When Li on Mg's site in MgSnO3 (R3c) is calculated with r²SCAN with HSE06 band edges (remark: further charges may be stable), the unpaired electron count at charge 0 is 1 and the unpaired electron count at charge -1 is 0.00. When N on S's site in Cu2ZnSiTeS3 (Cm) (site 2a at 0.86 0 0.71) is calculated with r²SCAN with HSE06 band edges (remark: further charges may be stable), the unpaired electron count at charge 0 is 1 and the unpaired electron count at charge -1 is 0.00. We ran r²SCAN with HSE06 band edges on a substitutional F impurity at the O site in KNb3O8 (potassium triniobate) (Cmcm) (Wyckoff position 8f (0, 0.43, 0.56)) (remark: further charges may be stable) and found that its unpaired electron count at charge +1 is 0.00 and its unpaired electron count at charge 0 is 1. We ran r²SCAN+rVV10 with HSE06 band edges on C vacancy in C16H6O8Pb2 (C2/m) (site 4i at 0.2 0 0.66) (remark: further charges may be stable) and found that its unpaired electron count at charge +1 is 1, its unpaired electron count at charge 0 is 0.00 and its unpaired electron count at charge -1 is 1.